First-principles data

AgCl$_8$Fe$_2$Rb in C2/m by r²SCAN+U+rVV10 => first-neighbor distance r(Fe–Cl) 2.20 Å, first-neighbor distance r(Ag–Cl) 2.63 Å, first-neighbor distance r(Rb–Cl) 3.28 Å
Mg$_2$SiTe$_4$ in Pnma by r²SCAN+rVV10 => first-neighbor distance r(Si–Te) 2.49 Å, first-neighbor distance r(Mg–Te) 2.89 Å
Br$_6$CdRbSb in P312 by r²SCAN+rVV10 => first-neighbor distance r(Cd–Br) 2.78 Å, first-neighbor distance r(Sb–Br) 2.82 Å, first-neighbor distance r(Rb–Br) 3.36 Å
CmIO$_5$ in C2/c by DFT-r2SCAN => first-neighbor distance r(I–O) 1.81 Å, minimum Cm–O interatomic distance 2.27 Å
AgAl$_4$Ca$_2$Ga$_3$ in P$\bar{4}$m2 by DFT-r2SCAN => first-neighbor distance r(Ga–Al) 2.50 Å, first-neighbor distance r(Ag–Al) 2.60 Å, first-neighbor distance r(Ca–Al) 3.25 Å
O$_{12}$RaSr$_2$Y$_6$ in P$\bar{6}$ by DFT-r2SCAN => first-neighbor distance r(Y–O) 2.22 Å, first-neighbor distance r(Sr–O) 2.55 Å, first-neighbor distance r(Ra–O) 2.84 Å
Na$_2$(HPO$_3$F)$_2$·5H$_2$O in C2/c by r²SCAN+rVV10 => first-neighbor distance r(H–O) 0.97 Å, first-neighbor distance r(P–O) 1.49 Å, first-neighbor distance r(P–F) 1.57 Å, first-neighbor distance r(Na–O) 2.35 Å
C23H27N3O3S in P1 by r²SCAN+rVV10 => first-neighbor distance r(H–N) 1.01 Å, first-neighbor distance r(C–H) 1.08 Å, first-neighbor distance r(C–N) 1.35 Å, C–C nearest-neighbor distance 1.36 Å, first-neighbor distance r(O–S) 1.46 Å
Ag$_6$Au$_5$Cu in Immm by DFT-r2SCAN => first-neighbor distance r(Cu–Au) 2.80 Å, first-neighbor distance r(Ag–Au) 2.81 Å, Ag–Ag nearest-neighbor distance 2.85 Å, Au–Au nearest-neighbor distance 2.88 Å
CeCo₂Al₈ in Pbam by DFT-r2SCAN => first-neighbor distance r(Co–Al) 2.30 Å, first-neighbor distance r(Ce–Al) 3.11 Å
Cu2Sb-type manganese aluminum germanide by DFT-r2SCAN => first-neighbor distance r(Al–Ge) 2.50 Å, first-neighbor distance r(Mn–Ge) 2.56 Å
EuFeO$_5$Sr$_2$ in Fmmm by r²SCAN+U => first-neighbor distance r(Fe–O) 1.85 Å, first-neighbor distance r(Eu–O) 2.29 Å, first-neighbor distance r(Sr–O) 2.38 Å
Ir$_3$Zr$_5$ in P6$_3$/mcm by DFT-r2SCAN => Zr–Zr nearest-neighbor distance 2.76 Å, first-neighbor distance r(Zr–Ir) 2.79 Å
Er$_2$Na$_3$TbTe$_6$ in C2/m by r²SCAN+rVV10 => first-neighbor distance r(Er–Te) 3.05 Å, first-neighbor distance r(Tb–Te) 3.08 Å, first-neighbor distance r(Na–Te) 3.19 Å
NpSbTe4 in C2/m by r²SCAN+rVV10 => first-neighbor distance r(Np–Te) 3.02 Å, first-neighbor distance r(Sb–Te) 3.03 Å
Tl2UF8 in I4/mmm by DFT-r2SCAN => first-neighbor distance r(U–F) 2.13 Å, first-neighbor distance r(Tl–F) 2.83 Å
Np$_2$Rb$_3$S$_6$Tl in C2/m by r²SCAN+rVV10 => first-neighbor distance r(Np–S) 2.54 Å, first-neighbor distance r(Tl–S) 3.10 Å, first-neighbor distance r(Rb–S) 3.17 Å
Fe5Ga2Al in I4/mmm by DFT-r2SCAN => first-neighbor distance r(Fe–Ga) 2.53 Å, first-neighbor distance r(Fe–Al) 2.54 Å, Fe–Fe nearest-neighbor distance 2.54 Å
Sc2HfGa9 in P4/mmm by DFT-r2SCAN => first-neighbor distance r(Sc–Ga) 2.86 Å, Ga–Ga nearest-neighbor distance 2.87 Å, first-neighbor distance r(Hf–Ga) 2.88 Å
Hf$_2$NPtV in P4/mmm by DFT-r2SCAN => first-neighbor distance r(V–N) 1.97 Å, first-neighbor distance r(Hf–N) 2.20 Å, first-neighbor distance r(Hf–Pt) 2.95 Å
MgO$_4$Tl$_2$ in Imma by DFT-r2SCAN => first-neighbor distance r(Mg–O) 2.10 Å, first-neighbor distance r(Tl–O) 2.16 Å
Mg$_3$Sc$_2$Y$_3$ in Immm by DFT-r2SCAN => first-neighbor distance r(Sc–Mg) 3.10 Å, first-neighbor distance r(Y–Mg) 3.26 Å
Be$_{13}$Er in Fm$\bar{3}$c by DFT-r2SCAN => Be–Be nearest-neighbor distance 2.14 Å, first-neighbor distance r(Er–Be) 2.98 Å
In$_2$PdPt$_2$ in C2/c by DFT-r2SCAN => first-neighbor distance r(Pd–In) 2.74 Å, Pt–Pt nearest-neighbor distance 2.75 Å
YTaNi2Sn2 in Pmn21 by DFT-r2SCAN => first-neighbor distance r(Ta–Ni) 2.42 Å, first-neighbor distance r(Ni–Sn) 2.52 Å, first-neighbor distance r(Y–Ni) 2.72 Å
BaAuGa in P213 by DFT-r2SCAN => first-neighbor distance r(Au–Ga) 2.52 Å, first-neighbor distance r(Ba–Au) 3.34 Å
Mn$_3$O$_{10}$Si$_3$ in C2/c by r²SCAN+U => first-neighbor distance r(Si–O) 1.61 Å, first-neighbor distance r(Mn–O) 1.83 Å
Rh$_2$Si$_2$Th in I4/mmm by DFT-r2SCAN => first-neighbor distance r(Rh–Si) 2.43 Å, first-neighbor distance r(Th–Si) 3.16 Å
CuF$_{12}$K$_2$Pd$_3$ in C2/m by r²SCAN+U => first-neighbor distance r(Cu–F) 1.89 Å, first-neighbor distance r(Pd–F) 1.92 Å, first-neighbor distance r(K–F) 2.73 Å
WZnZr$_2$ in P4/mmm by DFT-r2SCAN => first-neighbor distance r(Zr–W) 2.87 Å, first-neighbor distance r(Zr–Zn) 2.93 Å
SbNS2Cl6 in Immm by r²SCAN+rVV10 => first-neighbor distance r(N–S) 1.49 Å, first-neighbor distance r(Sb–Cl) 2.38 Å
tricalcium tellurate in R$\bar{3}$ by DFT-r2SCAN => first-neighbor distance r(Te–O) 1.93 Å, first-neighbor distance r(Ca–O) 2.29 Å